- tetragonal LiAuIn2Te4 (I-4), temperature: 300, mass of: Au, mass: 107.9: Boltzmann equation in PET-MAD, on a structure that the potential relaxed and DFT didn't, with Au's mass set to 107.9 average fractional linewidth Γ/ω at T = 300 K from the ML-potential phonon BTE with a fictitious mass for one atomic species 28.12 %